When substitutional Ag on the Mg site in geikielite (TiMgO<sub>3</sub>) (1/8 substitution) is calculated with r2SCAN, the net spin magnetic moment per cell is 1 Bohr magnetons and the maximum spin magnetic moment on a single atom is 0.443 Bohr magnetons.

When a neutral missing Na atom in TaSr<sub>3</sub>NaO<sub>6</sub> (R-3c) (44-atom supercell) is calculated with vdW-DF2, the net spin magnetic moment per cell is 1 Bohr magnetons and the maximum spin magnetic moment on a single atom is 0.124 Bohr magnetons.

When As substituting for O (3-fold site) in cotunnite HfO2 (Pnma) (1 in 16) is calculated with r2SCAN+D3(BJ)-ATM, the net spin magnetic moment per cell is 1 Bohr magnetons and the maximum spin magnetic moment on a single atom is 0.383 Bohr magnetons.

We ran SOGGA on neutral Cu in an interstitial position in ZnVSrF<sub>6</sub> (P312) (27-atom supercell) and found that its net spin magnetic moment per cell is 7.998 Bohr magnetons and its maximum spin magnetic moment on a single atom is 2.525 Bohr magnetons.

When substitutional vanadium on the P site (site 1 of 5) in BeP<sub>2</sub> (C2/c) (1/16 substitution) is calculated with r2SCAN+rVV10, the net spin magnetic moment per cell is 4 Bohr magnetons and the maximum spin magnetic moment on a single atom is 2.625 Bohr magnetons.

We ran WC on Ca substituting for Ag in AgBC4N4 (P-43m) (1 in 4) and found that its net spin magnetic moment per cell is 1 Bohr magnetons and its maximum spin magnetic moment on a single atom is 0.064 Bohr magnetons.

We ran r2SCAN on neutral H in an interstitial position in PdRb<sub>2</sub>SSe (Cmc2<sub>1</sub>) (30-atom supercell) and found that its net spin magnetic moment per cell is 1 Bohr magnetons and its maximum spin magnetic moment on a single atom is 0.247 Bohr magnetons.

When substitutional Cu on the Si site in hexagonal CrSi<sub>2</sub> (1/18 substitution) is calculated with r2SCAN, the net spin magnetic moment per cell is 3.005 Bohr magnetons and the maximum spin magnetic moment on a single atom is 0.623 Bohr magnetons.

We ran HLE16 on substitutional Au on the Zn site in ordered Mg<sub>0.5</sub>Hg<sub>0.25</sub>Zn<sub>0.25</sub>S (I-42m) (1/5 substitution) and found that its net spin magnetic moment per cell is 0.998 Bohr magnetons and its maximum spin magnetic moment on a single atom is 0.207 Bohr magnetons.

We ran PBEsol on a neutral missing P atom (site 3 of 8) in ordered In<sub>0.375</sub>Ga<sub>0.125</sub>Al<sub>0.5</sub>P (P3m1) (48-atom supercell) (remark: doubtful: the moment doesn't fit the electron count, so bands are partly filled on this k-mesh) and found that its net spin magnetic moment per cell is 0.501 Bohr magnetons and its maximum spin magnetic moment on a single atom is 0.044 Bohr magnetons.

When substitutional Fe on the W site in hexagonal WSi<sub>2</sub> (1/9 substitution) is calculated with LDA (remark: doubtful: the moment doesn't fit the electron count, so bands are partly filled on this k-mesh), the net spin magnetic moment per cell is 1.877 Bohr magnetons and the maximum spin magnetic moment on a single atom is 1.356 Bohr magnetons.

We ran r2SCAN on a neutral O interstitial in MnAl5 (P-62m) (36-atom cell) (remark: doubtful: the moment doesn't fit the electron count, so bands are partly filled on this k-mesh) and found that its net spin magnetic moment per cell is 1.599 Bohr magnetons and its maximum spin magnetic moment on a single atom is 2.443 Bohr magnetons.